Computed values

m-ZrO₂, substitutional aluminum on the zirconium site adjacent to substitutional carbon on the oxygen site, charge +2, spin 1/2, on the O site with 3 Zr at a mean 2.09 Å, about C1 symmetry, nucleus: O with 1 C at 1.38 Å and 2 Zr at 2.13 to 2.19 Å, 1.38 Å from the atom with the most spin / HSE06 hybrid DFT / isotropic ¹⁷O hyperfine coupling a: -5.85 MHz / axial ¹⁷O hyperfine coupling b (A∥ = a + 2b): -10.8 MHz / quadrupole coupling eQVzz/h of ¹⁷O: -6.79 MHz / field-gradient asymmetry η: 0.80 / net spin on the atom (in its Voronoi cell): 0.069 electrons / net s spin on the atom (in its PAW sphere): 0.001 electrons
monoclinic HfO2 [P21/c], W on Hf's site next to a vacancy of Hf, charge -1, spin 1/2, about C1 symmetry, nucleus: O with 2 Hf at 2.11 to 2.22 Å, with the most spin / r2SCAN on HSE06 geometries (remark: this charge is never the stable one; in a test radical the isotropic part was over 25% off the all-electron value) / isotropic ¹⁷O hyperfine coupling a: -94.6 MHz / axial ¹⁷O hyperfine coupling b (A∥ = a + 2b): -125 MHz
HfZrO₄ [Pc], substitutional scandium on the hafnium site, polar orthorhombic phase, Hf and Zr in alternate (001) planes, charge 0, spin 1/2, about C1 symmetry, nucleus: O with 2 Zr at 2.11 to 2.22 Å, 1 Hf at 2.12 Å and 1 Sc at 2.32 Å, 2.77 Å from the atom with the most spin / DD-PBE0 on HSE06 geometries (remark: a lower, rearranged state exists) / isotropic ¹⁷O hyperfine coupling a: -3.83 MHz / axial ¹⁷O hyperfine coupling b (A∥ = a + 2b): -4.18 MHz / quadrupole coupling eQVzz/h of ¹⁷O: -1.49 MHz / net spin on the atom (in its Voronoi cell): 0.022 electrons
sapphire (Al₂O₃), substitutional carbon on the oxygen site adjacent to substitutional zirconium on the aluminum site, charge 0, spin 1/2, about C1 symmetry, nucleus: O with 4 Al at 1.86 to 1.97 Å, 2.63 Å from the atom with the most spin / r2SCAN on HSE06 geometries (remark: in a test radical the isotropic part was over 25% off the all-electron value) / isotropic ¹⁷O hyperfine coupling a: -24.5 MHz / axial ¹⁷O hyperfine coupling b (A∥ = a + 2b): -5.54 MHz
α-quartz SiO2 [P3221], N on O's site next to Zr on Si's site, charge +2, spin 1/2, about C1 symmetry, nucleus: O with 1 N at 1.32 Å, 1 Si at 1.74 Å and 1 Zr at 2.89 Å, 1.32 Å from the atom with the most spin / r2SCAN on HSE06 geometries (remark: in a test radical the isotropic part was over 25% off the all-electron value) / isotropic ¹⁷O hyperfine coupling a: -47.2 MHz / axial ¹⁷O hyperfine coupling b (A∥ = a + 2b): -51.1 MHz
MgO [Fm-3m], N on O's site next to Ti on Mg's site, charge -1, spin 1, about C2 symmetry, nucleus: O with 5 Mg at 2.05 to 2.11 Å and 1 Ti at 2.20 Å, 2.2 Å from the atom with the most spin / DD-PBE0 on HSE06 geometries / isotropic ¹⁷O hyperfine coupling a: 0.45 MHz / axial ¹⁷O hyperfine coupling b (A∥ = a + 2b): -1.55 MHz / quadrupole coupling eQVzz/h of ¹⁷O: -0.51 MHz / net spin on the atom (in its Voronoi cell): 0.032 electrons
α-quartz GeO2 [P3121], Hf on Ge's site next to a vacancy of O, charge +1, spin 1/2, about C1 symmetry, nucleus: O with 2 Ge at 1.73 to 1.77 Å, 1.77 Å from the atom with the most spin / PBEsol on HSE06 geometries (remark: this charge is never the stable one) / isotropic ¹⁷O hyperfine coupling a: -105 MHz / axial ¹⁷O hyperfine coupling b (A∥ = a + 2b): -12.1 MHz / quadrupole coupling eQVzz/h of ¹⁷O: -7.81 MHz / net spin on the atom (in its Voronoi cell): 0.085 electrons
monoclinic Ga₂O₃, substitutional strontium on the gallium site, charge +2, spin 3/2, on the Ga site with 6 O at a mean 2.00 Å, about Cs symmetry, nucleus: O with 2 Ga at 1.87 Å and 1 Sr at 2.34 Å, 3.82 Å from the atom with the most spin / DD-PBE0 on HSE06 geometries (remark: a lower, rearranged state exists; a state with opposed spins is lower; the ground state is unsure) / isotropic ¹⁷O hyperfine coupling a: -31.9 MHz / axial ¹⁷O hyperfine coupling b (A∥ = a + 2b): -28.5 MHz / net spin on the atom (in its Voronoi cell): 0.533 electrons
rutile TiO2 [P42/mnm], Hg on Ti's site, charge -1, spin 1/2, about Ci symmetry, nucleus: O with 3 Ti at 1.95 to 1.96 Å, 4.55 Å from the atom with the most spin, mean of 2 alike / HSE06 hybrid DFT (remark: this charge is never the stable one) / isotropic ¹⁷O hyperfine coupling a: -2.65 MHz / axial ¹⁷O hyperfine coupling b (A∥ = a + 2b): -0.88 MHz / quadrupole coupling eQVzz/h of ¹⁷O: 1.56 MHz / field-gradient asymmetry η: 0.55 / net spin on the atom (in its Voronoi cell): 0.005 electrons / net p spin on the atom (in its PAW sphere): 0.003 electrons
hafnon (HfSiO₄), substitutional fluorine on the oxygen site adjacent to substitutional lanthanum on the hafnium site, charge -1, spin 1/2, about Cs symmetry, nucleus: O with 1 Si at 1.64 Å and 2 Hf at 2.08 to 2.18 Å, 1.64 Å from the atom with the most spin / DD-PBE0 on HSE06 geometries (remark: this charge is never the stable one) / isotropic ¹⁷O hyperfine coupling a: -95.6 MHz / axial ¹⁷O hyperfine coupling b (A∥ = a + 2b): -10.3 MHz / quadrupole coupling eQVzz/h of ¹⁷O: -2.55 MHz / net spin on the atom (in its Voronoi cell): 0.073 electrons